Calculated properties

bare Ta(110) surface, surface Ta atom (bonded to H and 10 Ta, and to Si of the adsorbate; 0.1 Å above the adsorbate-free surface's top heavy atom; one of 2 alike) beside the adsorbed product of the step SiH2Cl2 → SiH2Cl* + Cl*, at a coverage of 0.81/nm² by PBEsol ΔSCF on r2SCAN+rVV10 geometries (remark: its lab check passed, but had no case like this; the product may have lower forms) → binding energy of the Ta 4f7/2 photoemission line (zero at the Fermi level, calibrated using one measured line) 21.82 eV, XPS chemical shift of Ta 4f7/2 from the substrate component 0.25 eV